First-principles data

According to HSE06+SOC, hole carriers in triclinic C$_4$H$_6$FKN$_2$O$_6$S in P$\bar{1}$ (remark: The holes are so heavy that they may hop rather than move in bands, which the calculation assumes) has a thermopower S with 1e+18 carriers/cm³ at 300 K of 731 μV K⁻¹, a thermopower S with 1e+19 carriers/cm³ at 300 K of 532 μV K⁻¹, a thermopower S with 1e+20 carriers/cm³ at 300 K of 333 μV K⁻¹ and a thermopower S with 1e+21 carriers/cm³ at 300 K of 127 μV K⁻¹. According to r2SCAN, triclinic NaCu(IO$_3$)$_3$ in P$\bar{1}$ (remark: without LO-TO splitting) has a highest-frequency Γ mode without LO–TO splitting of 826 1/cm. At the r2SCAN level, triclinic ZnAl$_2$Te$_2$Se$_2$ in P1 shows a powder d$_{eff}$ of 22.7 pm/V, a largest nonlinear optical coefficient d with fundamental and second harmonic polarised in the same direction of 35.6 pm/V and a Miller's rule coefficient Δ of 0.130 pm/V. At the r2SCAN+rVV10 level, orthorhombic K$_2$VAs$_2$ in Ibam (at T = 600 K) shows a frequency below which phonons contribute 50% of κ$_L$ of 43 1/cm and a frequency below which phonons contribute 90% of κ$_L$ of 274 1/cm. According to r2SCAN, monoclinic lithium hexahydroxostannate in P2$_1$/c has a ΔH$_f$ of -1.5 eV/atom. According to r2SCAN, chalcopyrite copper aluminum diselenide (remark: signs depend on the cell's orientation) has a d14 coefficient of 1.3 pC/N and a d36 coefficient of 0.6 pC/N. According to r2SCAN, rhombohedral NaErO$_2$ in R$\bar{3}$m has a mean vibrational wavenumber of the Na sublattice of 191 1/cm, a mean vibrational wavenumber of the Er sublattice of 146 1/cm and a mean vibrational wavenumber of the O sublattice of 392 1/cm. At the r2SCAN level, AgMgPO4 in I-4 shows a frequency of the highest phonon mode of 1110 1/cm, an ω$_{LO}$,max at Γ of 1110 1/cm, a phonon band center of 438 1/cm, a Debye temperature from the mean lattice vibrational frequency of 840 K, a largest gap in the vibrational density of states (VDOS) of 332 1/cm and an energy of zero-point lattice vibrations of 81.5 meV atom⁻¹. At the r2SCAN level, hexagonal ScBe$_5$ in P6/mmm (remark: without LO-TO splitting) shows a highest-frequency Γ mode without LO–TO splitting of 702 1/cm. According to r2SCAN+rVV10, cubic ordered In$_{0.75}$Al$_{0.25}$As in P$\bar{4}$3m (at T = 600 K) has a frequency below which phonons contribute 50% of κ$_L$ of 38 1/cm and a frequency below which phonons contribute 90% of κ$_L$ of 85 1/cm. At the r2SCAN+SOC level, n-type carriers in monoclinic PtGeO$_4$ in C2/m shows a thermopower S with 1e+18 carriers/cm³ at 600 K of -586 μV K⁻¹, a thermopower S with 1e+19 carriers/cm³ at 600 K of -390 μV K⁻¹, a thermopower S with 1e+20 carriers/cm³ at 600 K of -206 μV K⁻¹ and a thermopower S with 1e+21 carriers/cm³ at 600 K of -112 μV K⁻¹. At the r2SCAN+rVV10 level, tetragonal Rb$_4$OBr$_2$ in I4/mmm (remark: without LO-TO splitting) shows a highest-frequency Γ mode without LO–TO splitting of 251 1/cm.